{"formula": "clean Cu(111) surface after uptake of 1.5 N atoms/nm²", "case": "removal of one surface atom as Cu(g), 0.66 nm^2 surface supercell", "xc": "r2SCAN+rVV10", "remark": "not checked against measurements; an upper bound", "removal energy at the easiest site found, with any ligands taken from the surface [eV]": 4.91}
{"formula": "initially clean Ge(100)-p(2×2) with buckled dimers after adsorption of 9.4 O atoms per nm²", "case": "removal of one surface atom as Ge(g), 1.28 nm^2 surface supercell", "xc": "rev-vdW-DF2//r2SCAN+rVV10", "remark": "not checked against measurements; a rebuilt layer, which a real surface needn't reach; an upper bound", "removal energy at the easiest site found, with any ligands taken from the surface [eV]": 4.49}
{"formula": "structurally rearranged OH-functionalized amorphous InGaZnO4 surface following OH-to-Cl ligand exchange at 3.4 nm⁻²", "case": "removal of one surface atom as ZnCl2(g), 1.16 nm^2 surface supercell", "xc": "HSE06//r2SCAN+rVV10", "remark": "not checked against measurements; a rebuilt layer, which a real surface needn't reach; an upper bound; one patch of a glass that a learned potential made", "removal energy at the easiest site found, with any ligands taken from the surface [eV]": 3.31}
{"formula": "clean Mo(110) surface after uptake of 10.7 Cl atoms/nm²", "case": "removal of one surface atom as MoCl4(g), 0.84 nm^2 surface supercell", "xc": "RPBE//r2SCAN+rVV10", "remark": "not checked against measurements; an upper bound", "removal energy at the easiest site found, with any ligands taken from the surface [eV]": 1.63}
{"formula": "Si(100) 2×1 with each dimer OH-capped on one atom and H-capped on the other, the OH-capped atoms all on the same side of the row, and 1.7 F per nm² substituted for OH", "case": "removal of one surface atom as SiF(g), 1.18 nm^2 surface supercell", "xc": "RPBE//r2SCAN+rVV10", "remark": "not checked against measurements; an upper bound", "removal energy at the easiest site found, with any ligands taken from the surface [eV]": 5.25}
{"formula": "Si0.5Ge0.5(100)-(2×1), one H per dimer atom, with 6.5 H per nm² then replaced by Cl", "case": "removal of one surface atom as GeCl4(g), 1.23 nm^2 surface supercell", "xc": "rev-vdW-DF2//r2SCAN+rVV10", "remark": "not checked against measurements; an upper bound; one random arrangement of the alloy", "removal energy at the easiest site found, with any ligands taken from the surface [eV]": 6.21}
{"formula": "wurtzite ZnO(10-10) slab with 1.5 hydrogen atoms adsorbed per square nanometer of its initially bare face", "case": "removal of one surface atom as H2O(g), 1.34 nm^2 surface supercell", "xc": "HSE06//r2SCAN+rVV10", "remark": "not checked against measurements; an upper bound", "removal energy at the easiest site found, with any ligands taken from the surface [eV]": 1.01}
{"formula": "otherwise bare amorphous HfO2 slab carrying 7.5 adsorbed HCl per nm²", "case": "removal of one surface atom as H2O(g), 1.20 nm^2 surface supercell", "xc": "HSE06//r2SCAN+rVV10", "remark": "not checked against measurements; a rebuilt layer, which a real surface needn't reach; an upper bound; one patch of a glass that a learned potential made", "removal energy at the easiest site found, with any ligands taken from the surface [eV]": 0.39}